DFT results

a-InGaZnO (In:Ga:Zn = 2:1:2), In atom (bonded to 6 O; 3.59 Å from the defect) at an O vacancy holding two H (charge +2; as one H on metal and a hydroxyl; the missing O was bonded to 1 In, 1 Ga and 2 Zn; nearest metals Zn at 1.8 Å, Zn at 2.0 Å, Ga at 2.2 Å, In at 2.9 Å and Zn at 3.3 Å) | LAK on r2SCAN geometries (remark: such values missed their lab check, which had only other elements; a learned potential made the glass; the sign means little, as η is near 1) | quadrupole coupling C_Q of ¹¹⁵In 134 MHz
tungstenite (tungsten(IV) sulfide) in P6$_{3}$/mmc, point defect Sn$_\text{S}$, in the growth that favours it most, with chemical potentials relative to the elements of 0 eV for Sn and -1.37 eV for S | r2SCAN+rVV10 with HSE06 band edges (remark: not converged with the cell's size; the defect may not keep this charge in a larger cell; not checked against measurements) | formation energy with Fermi level at valence band top (charge +2) 2.53 eV
amorphous In-Ga mixed oxide with a molar In-to-Ga ratio of 2:1, O atom (bonded to 4 In; to 5 In without the defect; 2.90 Å from the defect) at interstitial H (charge +1; as a hydroxyl; nearest metals In at 2.6 Å, In at 2.6 Å, In at 2.9 Å, In at 3.2 Å and Ga at 3.4 Å) | r2SCAN meta-GGA (remark: such values missed their lab check; a learned potential made the glass) | quadrupole coupling C_Q of ¹⁷O -2.08 MHz | field-gradient asymmetry η 0.67
the gas-phase dissociative electron attachment e⁻ + WOCl4(SMe2) → WOCl3(SMe2) + Cl⁻ | ωB97M-V//ωB97X-D3(BJ) (remark: not checked against measurements) | thermochemical threshold energy at 0 K -1.35 eV
alpha-quartz silicon(IV) oxide, (H$_\text{i}$ + B$_\text{Si}$) complex, net spin 1 μB at charge +1 and 0 μB at charge 0 | HSE06 hybrid DFT (remark: one vibration describes it poorly; such values missed their lab check) | effective phonon energy (charge +1, along the +1/0 configuration coordinate) 39 meV | Huang Rhys factor (charge 0, from the geometry of charge +1) 53 | effective phonon energy (charge 0, along the +1/0 configuration coordinate) 28 meV | emission width at 0 K (electron capture at charge +1) 0.60 eV
InGaZnO$_{4}$ in a low-density amorphous state at 5.24 g/cm³, O atom (bonded to 2 In, 1 Ga and 1 Zn; 3.96 Å from the defect) at interstitial H (charge -1; as a hydroxyl; nearest metals Zn at 2.5 Å, In at 2.7 Å, In at 2.7 Å, Zn at 3.1 Å and In at 3.3 Å) | r2SCAN meta-GGA (remark: such values missed their lab check; a learned potential made the glass; it may ionize in a larger cell; metals trap two of the electrons, and in HSE06 such forms are almost never as stable as charge +1; includes a lasting rearrangement of the glass) | quadrupole coupling C_Q of ¹⁷O -1.74 MHz | field-gradient asymmetry η 0.17
ordered InAs$_{0.25}$P$_{0.75}$ in P$\bar{4}$3m, point defect N$_\text{i}$, an ordered alloy | HSE06 hybrid DFT (remark: a lower state may be missing; this method missed its lab check) | transition level above valence band (+1/0) 0.32 eV | transition level below conduction band (+1/0) 0.83 eV
Cr–Ni pair (neutral atoms, isolated), lowest electronic state found | scalar-relativistic r2SCAN | energy of the next electron configuration found above the lowest (0.9 Å apart) 0.03 eV | energy of the next electron configuration found above the lowest (1 Å apart) 0.03 eV | energy of the next electron configuration found above the lowest (1.1 Å apart) 0.01 eV | energy of the next electron configuration found above the lowest (1.2 Å apart) 0.15 eV | energy of the next electron configuration found above the lowest (1.3 Å apart) 0.23 eV | energy of the next electron configuration found above the lowest (1.4 Å apart) 0.27 eV